compound, space group, case, method, Seebeck coefficient at 600 K (doping 1e+18 per cm³) [μV/K], Seebeck coefficient at 600 K (doping 1e+19 per cm³) [μV/K], Seebeck coefficient at 600 K (doping 1e+20 per cm³) [μV/K], Seebeck coefficient at 600 K (doping 1e+21 per cm³) [μV/K]
rhombohedral SnGeO3, R-3, free carriers (electrons), HSE06 + spin-orbit coupling, -697, -499, -300, -109